Calculated properties

Ti4RuAl5 in No. 123 was studied in PET-OMat-S (machine-learned potential) (remark: without LO-TO splitting), where its top optical phonon equals 328 cm⁻¹.
Sr2CuSb in No. 225 was studied in DFT-r2SCAN, where its bulk modulus equals 37 GPa.
Within DFT-PBEsol, Cr3Fe in No. 63 is found to have a volume of 10.9 Å³ per atom.
Within LAK, Ru3Pd3Al5Ge in Cmm2 is found to have a density of states within about 0.4 eV of the Fermi level of 0.206 states/eV per atom.